Calculated properties

Formula  Space group  Functional  Bulk elastic modulus [GPa]
Ga2RhHf6  P-62m  r²SCAN  128
CdHgAg4Ge2S8  P-4  r²SCAN  60
Al4Ga2Be2O11  C2/c  r²SCAN  196
CeLiCs2F6  Fm-3m  r2SCAN+U  37
PaBiK2O6  Fm-3m  GGA-PBEsol  131
Fe2Ni6P  Cmmm  LDA  233
Nb4Bi4O15Cl2  P-1  r2SCAN+D4  77
AlZnPS  Pca21  r²SCAN  82